{"formula": "Sr2N2Cl", "sg": "C2/c", "case": "on the lattice of Ba2N2Cl", "xc": "HSE06", "remark": "doubtful: a missing or small moment may come from starting with too little spin, or none", "electronic density of states near the Fermi level (within about 0.2 eV) [states/eV per atom]": 0.159}
{"formula": "LaPdCuZn", "sg": "R3m", "case": "(11-20)-plane biaxial strain: -2.4%", "xc": "mBEEF", "electronic density of states near the Fermi level (within about 0.2 eV) [states/eV per atom]": 0.536, "average Fermi velocity [10⁵ m/s]": 5.262}
{"formula": "Sr2Rh3Al", "sg": "R-3m", "case": "in the unit cell of Ca2Rh3Al", "xc": "optB88-vdW", "electronic density of states near the Fermi level (within about 0.2 eV) [states/eV per atom]": 0.397}
{"formula": "InHfZn", "sg": "I4mm", "xc": "HSE06", "electronic density of states near the Fermi level (within about 0.2 eV) [states/eV per atom]": 0.441, "average Fermi velocity [10⁵ m/s]": 6.331}
{"formula": "InLa2Zn3Al4", "sg": "P-4m2", "xc": "r2SCAN+SOC", "electronic density of states near the Fermi level (within about 0.2 eV) [states/eV per atom]": 0.255}
{"formula": "Cu3SbTe4", "sg": "I-42m", "xc": "GGA-PBEsol", "electronic density of states near the Fermi level (within about 0.2 eV) [states/eV per atom]": 0.376, "isotropic shear modulus μ (Hill approximation) [GPa]": 18.40, "Hill Young's modulus EH [GPa]": 49.89, "elastic tensor component C11 [GPa]": 75.07, "elastic tensor component C12 [GPa]": 50.09, "elastic tensor component C13 [GPa]": 48.69}
{"formula": "CrSi2-type tantalum digermanide", "case": "under 20 GPa pressure", "xc": "r2SCAN+SOC", "electronic density of states near the Fermi level (within about 0.2 eV) [states/eV per atom]": 0.331}
{"formula": "AlB2-type calcium disilicide", "xc": "GGA-PBEsol", "electronic density of states near the Fermi level (within about 0.2 eV) [states/eV per atom]": 0.511, "average Fermi velocity [10⁵ m/s]": 6.614}
{"formula": "In3SbSe2", "sg": "I4/mmm", "case": "under uniaxial strain of +2.4% in the [110] direction, other dimensions fixed", "xc": "LDA", "electronic density of states near the Fermi level (within about 0.2 eV) [states/eV per atom]": 0.337, "E_strained − E_unstrained [meV/atom]": 4.739, "tension-positive uniaxial stress [GPa]": 2.418}
{"formula": "Ti2W3", "sg": "R-3m", "xc": "GGA-PBEsol", "electronic density of states near the Fermi level (within about 0.2 eV) [states/eV per atom]": 1.131, "Drude plasma energy ħω_p averaged over directions [eV]": 5.035, "Drude plasma frequency for light polarized in the basal plane [eV]": 5.000, "ħω_p,c [eV]": 5.106, "orientation-averaged ρλ product [10⁻¹⁶ Ω m²]": 7.769, "in-plane ρλ product [10⁻¹⁶ Ω m²]": 7.811}
{"formula": "CuInBi", "sg": "P63mc", "case": "in the unit cell of AuInBi", "xc": "r2SCAN+rVV10", "electronic density of states near the Fermi level (within about 0.2 eV) [states/eV per atom]": 0.488}
{"formula": "Mg2ScSn", "sg": "P4/mmm", "case": "(001)-plane biaxial strain: -1.2%", "xc": "r2SCAN+SOC", "electronic density of states near the Fermi level (within about 0.2 eV) [states/eV per atom]": 0.344, "average Fermi velocity [10⁵ m/s]": 6.843, "E_strained − E_unstrained [meV/atom]": 3.000, "average of the two in-plane principal stresses (tension taken as positive) [GPa]": -1.900}
{"formula": "Ti3Ru", "sg": "Immm", "case": "in the unit cell of Zr3Ru", "xc": "HSE06", "electronic density of states near the Fermi level (within about 0.2 eV) [states/eV per atom]": 0.847, "average Fermi velocity [10⁵ m/s]": 2.252}
{"formula": "CaZrPt2", "sg": "P4/mmm", "xc": "GGA-PBEsol", "remark": "doubtful", "electronic density of states near the Fermi level (within about 0.2 eV) [states/eV per atom]": 0.562, "average Fermi velocity [10⁵ m/s]": 5.171}
{"formula": "W3Fe5", "sg": "P4/mmm", "xc": "GGA-PBEsol", "electronic density of states near the Fermi level (within about 0.2 eV) [states/eV per atom]": 0.808, "spin polarisation near the Fermi level [%]": 4.61, "isotropic shear modulus μ (Hill approximation) [GPa]": 93.39, "Hill Young's modulus EH [GPa]": 250.5, "elastic tensor component C11 [GPa]": 332.4, "elastic tensor component C12 [GPa]": 226.8}
{"formula": "AuCu", "sg": "Pm-3m", "xc": "GGA-PBEsol", "electronic density of states near the Fermi level (within about 0.2 eV) [states/eV per atom]": 0.288, "average Fermi velocity [10⁵ m/s]": 12.42, "Drude plasma energy ħω_p averaged over directions [eV]": 8.937, "orientation-averaged ρλ product [10⁻¹⁶ Ω m²]": 7.470}